Task: estimate the PBEsol result for beryllium at the aluminum position (4-fold site) in dicalcium aluminate (Ima2, No. 46) (1/8 substitution) (remark: doubtful: the moment doesn't fit the electron count, so bands are partly filled on this k-mesh).
Answer: theoretical widest DOS gap near the Fermi level E_F 3.989 eV and theoretical electronic gap between occupied and empty levels 0.000 eV

Q: What does vdW-DF-C09 give for neutral gallium on the phosphorus site (next to 4 Al) in Al4GaIn2P7 (Imm2, No. 44) (28 atoms/cell) (remark: doubtful: the moment doesn't fit the electron count, so bands are partly filled on this k-mesh)?
A: The total spin moment m_s of the cell is 1.523 μ_B and the highest spin moment of any atom is 0.433 μ_B.

Task: estimate the r2SCAN result for a neutral Pd vacancy in Fe3PtPd2 (Cmmm) (36-atom cell, from the pure elements) (remark: doubtful: it includes the strain energy of another functional's geometry).
Answer: ΔE_f 1.8 eV

Task: estimate the HISS result for gold at the palladium position in Pd2Ta3 (I4/mmm, No. 139) (with 5.56% gold).
Answer: near-Fermi-level density of states (DOS, window half-width ≈ 0.4 eV) 0.496 states/eV per atom

Q: What does HSE06 give for a (110)-oriented Ga2GeSe surface (I-42d, No. 122) (8.1-Å-thick slab)?
A: The E_vac − E_CBM is 3.7 eV.

Task: estimate the HSE06 result for PRuSr (P4/nmm, No. 129).
Answer: theoretical band-gap energy 0.0 eV

Task: estimate the MACE-MPA-0 (machine-learned potential) result for KLaO6SnZr (I-4, No. 82).
Answer: maximum phonon frequency at Γ (simulation cell) 708.0 cm^-1

Task: estimate the HISS result for a (110) slab of Al4CoIr5 (thickness of about 8 Å, with substitution of the outermost Co by Cu).
Answer: near-Fermi-level density of states (DOS, window half-width ≈ 0.2 eV) 0.288 states/eV per atom, spin polarisation near the Fermi level 14.47 % and highest spin moment of any atom 2.524 μ_B

Q: What does PET-OMat-S+D3(BJ) (machine-learned potential) give for Bi substituting for Te (site 2 of 2) in CaIn2Te4 (Cccm) (1 in 16)?
A: The ΔE_sub is 1.6 eV.

Task: estimate the HSEsol result for FeNi3Pt4 (I4/mmm, No. 139).
Answer: theoretical band-gap energy 0.0 eV

Task: estimate the r2SCAN result for calcium at the zinc position in wolframite-type zinc tungstate (1/4 substitution).
Answer: ΔE_sub -3.8 eV

Task: estimate the r2SCAN result for the (100) surface of V3Ru5 (Pbam) (5.2 Å film).
Answer: surface formation energy 3.1 J m⁻²

Task: estimate the PBEsol result for a (110)-oriented Fe2RhZr3 surface (P4/mmm, No. 123) (9.0-Å-thick slab).
Answer: work function φ 4.1 eV

Task: estimate the vdW-DF-C09 result for a sheet of Nb2CSe2 (P-3m1) (1 layer).
Answer: work function φ 5.3 eV

Task: estimate the HISS+SOC result for a (001)-oriented CsI5Rb4 surface (Immm, No. 71) (13.0-Å-thick slab).
Answer: theoretical band-gap energy 4.4 eV

Task: estimate the HISS result for wurtsalt N2ZnZr (P3m1, No. 156).
Answer: theoretical band-gap energy 3.8 eV